First-principles data

- rhombohedral Hg3Zn2Se2Te3 (R3m): DFT-LDA calculated band gap 0.00 eV